First-principles data

[ωB97M-V/C-PCM//B3LYP-D4] aqueous oxidation of the Si-C bond of Si(OH)3-CH3 (a cluster model of a low-k organosilicate) by H2O2 with F⁻, stepwise oxidation by 1 molar preassociated etchant with 3 added explicit waters (remark: this method missed its lab check; probably too high, as this functional overestimates saddles with a long O-O bond): Gibbs energy of the second transition state relative to the separated reactants (C-O forms, Si-C breaks, O-O breaks and H transfer, 25 °C) = 156.3 kJ/mol
[ωB97M-V/SMD//B3LYP-D4] the aqueous cleavage of the Ge-Si bond of GeH2(SiH3)-SiH3 (a cluster model of SiGe) by water, 3 further explicit waters, in pure water, direct path with no adduct (remark: this method missed its lab check; in ωB97M-V/SMD it lies below a neighboring minimum, so is no barrier from that side): TS2 free energy vs. free reactants (2 H transfers, 25 °C) = 184.6 kJ/mol
[ωB97M-V/SMD//B3LYP-D4] the aqueous cleavage of the Sb-O bond of Sb(OH)2-OSb(OH)2 (a cluster model of the native oxide of a III-V compound of Sb) by H3PO4, 3 further explicit waters, etchant at 1 mol/L, associative path (remark: this method missed its lab check; no saddle was found, so a constrained structure stands in for it): ΔG(isolated reactants → transition state 2) for cleavage of the Sb–O bond at 25 °C = 13.3 kJ/mol
[ωB97M-V/C-PCM//B3LYP-D4] aqueous cleavage of the Si-O bond of Si(OSi(OH)3)(OH)2-OSi(OH)3 (a cluster model of SiO2) by HF with H3O⁺, 3 extra explicit H2O, [preassociated etchant] = 1 M, associative mechanism (remark: this method missed its lab check; in ωB97M-V/SMD it lies below a neighboring minimum, so is no barrier from that side): G(TS2) − G(separated reactants) for H transfer at 25 °C = 41.3 kJ/mol, relative Gibbs energy of the third transition state (hydrogen transfer, 25 °C, separated reactants = 0) = 39.1 kJ/mol
[r²SCAN-D4/SMD//B3LYP-D4] scission by HF(aq) with H3PO4(aq) of the Si–N bond in the Si(OH)3-NHSiH3 cluster model of SiN_x, 3 extra explicit H2O, [preassociated etchant] = 1 M, associative mechanism (remark: this method missed its lab check; in ωB97M-V/SMD it lies below a neighboring minimum, so is no barrier from that side): ΔG(isolated reactants → transition state 2) for cleavage of the Si–N bond at 25 °C = -11.9 kJ/mol
[PBE0-D3(BJ)/SMD//B3LYP-D4] aqueous cleavage of the Si-O bond of Si(CH2SiH3)(OH)2-OSiH3 (a cluster model of a low-k film or a silane's monolayer) by HF with H3O⁺, 3 extra explicit H2O, [preassociated etchant] = 1 M, associative mechanism (remark: this method missed its lab check; in ωB97M-V/SMD it lies below a neighboring minimum, so is no barrier from that side): G(TS2) − G(separated reactants) for H transfer at 25 °C = 33.2 kJ/mol, ΔG(isolated reactants → H-transfer TS4) at 25 °C = 47.3 kJ/mol, Gibbs free energy at 25 °C of the fifth transition structure (breaking Si–O bond) referenced to the infinitely separated reactants = 49.4 kJ/mol
[ωB97M-V/C-PCM//B3LYP-D4] Ga-P bond oxidation in an aqueous medium with H2O2 as the oxidizing agent (GaP represented by a GaCl2(H2O)-PH2 cluster), reactants plus 3 explicit H2O, etchant conc. 1 M, multistep oxidative route (remark: this method missed its lab check; in ωB97M-V/SMD it lies below a neighboring minimum, so is no barrier from that side; includes the metal's uptake of water; the metal may hold too few waters): G(TS2) − G(separated reactants) for H transfer at 25 °C = -325.4 kJ/mol
[LC-ωPBE-D3(BJ)/SMD//B3LYP-D4] the aqueous cleavage of the Si-As bond of Si(OH)3-AsH2 (a cluster model of arsenic-doped silicon) by OH⁻, 3 further explicit waters, etchant at 1 mol/L, associative path (remark: this method missed its lab check; in ωB97M-V/SMD it lies below a neighboring minimum, so is no barrier from that side): ΔG(isolated reactants → transition state 2) for cleavage of the Si–As bond at 25 °C = 8.1 kJ/mol
[ωB97M-V/SMD//B3LYP-D4] the aqueous cleavage of the Si-N bond of Si(OH)3-NHSi(OH)3 (a cluster model of silicon nitride) by water (helped by H3PO4), 3 further explicit waters, etchant at 1 mol/L, associative path (remark: this method missed its lab check; a structure keeps a stray imaginary mode): Gibbs energy of the Si–N cleavage/H-transfer transition state TS2 at 25 °C relative to the reactants at infinite separation = 38.1 kJ/mol
[ωB97M-V/C-PCM//B3LYP-D4] aqueous oxidation of the Si-C bond of Si(OH)3-CH2SiH3 (a cluster model of SiC or SiCO) by H2SO5, stepwise oxidation by 1 molar preassociated etchant with 3 added explicit waters (remark: this method missed its lab check; probably too high, as this functional overestimates saddles with a long O-O bond): Gibbs energy of the second transition state relative to the separated reactants (C-O forms, Si-C breaks, O-O breaks and H transfer, 25 °C) = 147.9 kJ/mol
[LC-ωPBE-D3(BJ)/SMD//B3LYP-D4] aqueous cleavage of the Si-O bond of Si(CH=CH2)(OH)2-OSiH3 (a cluster model of a low-k film or a silane's monolayer) by HF, plus 3 explicit H2O, etchant conc. 1 M, proceeding associatively (remark: this method missed its lab check; in ωB97M-V/SMD it lies below a neighboring minimum, so is no barrier from that side): G(TS2) − G(separated reactants) for H transfer at 25 °C = 45.7 kJ/mol, Gibbs free energy of TS3 (Si-O bond cleavage) relative to the separated reactants at 25 °C = 44.1 kJ/mol
[ωB97M-V/C-PCM//B3LYP-D4] aqueous oxidation of the Si-Si bond of SiF-Si at a corner of a ten-atom cage cut from silicon and capped with H, as on a (111) face (a cluster model of silicon) by HO2⁻, reactants plus 3 explicit H2O, etchant conc. 1 M, multistep oxidative route (remark: this method missed its lab check; no saddle was found, so a constrained structure stands in for it): ΔG_TS2 (Si-Si breaking, T = 25 °C, relative to the free reactants) = 4.4 kJ/mol
[ωB97M-V/C-PCM//B3LYP-D4] aqueous Ga(OH)2(H2O)-PH2 + OH⁻ reaction (Ga–P cleavage, GaP cluster model), hydrolytic pathway, 1 M etchant, 4 added explicit waters (remark: this method missed its lab check; in ωB97M-V/SMD it lies below a neighboring minimum, so is no barrier from that side; includes the metal's uptake of water; the metal may hold too few waters): G(TS2) − G(separated reactants) for H transfer at 25 °C = 6.2 kJ/mol
[PBE0-D3(BJ)/SMD//B3LYP-D4] B–O bond cleavage in B(OH)F-OSi(OH)3 (a borosilicate glass cluster model) by HF in aqueous solution, plus 3 explicit H2O, etchant conc. 1 M, proceeding associatively (remark: this method missed its lab check; in ωB97M-V/SMD it lies below a neighboring minimum, so is no barrier from that side): G(TS2) − G(separated reactants) for H transfer at 25 °C = 6.3 kJ/mol
[r²SCAN-D4/SMD//B3LYP-D4] the aqueous cleavage of the Si-O bond of Si(OSiH3)3-OH (a cluster model of SiO2) by HF with H3PO4, 3 further explicit waters, etchant at 1 mol/L, its parts already together, associative path (remark: this method missed its lab check; in ωB97M-V/SMD it lies below a neighboring minimum, so is no barrier from that side): G(TS2) − G(separated reactants) for H transfer at 25 °C = 29.3 kJ/mol, Gibbs free energy change at 25 °C from the separated reactants to the third transition state (2 H transfers) = 27.6 kJ/mol
[r²SCAN-D4/SMD//B3LYP-D4] Ge–Ge scission by HCl in aqueous media (germanium modeled as the Ge(GeH3)(OH)2–GeH3 cluster), 3 additional explicit water molecules, 1 M preassociated etchant, direct pathway without adduct formation (remark: this method missed its lab check; in ωB97M-V/SMD it lies below a neighboring minimum, so is no barrier from that side): TS2 free energy vs. free reactants (2 H transfers, 25 °C) = 109.0 kJ/mol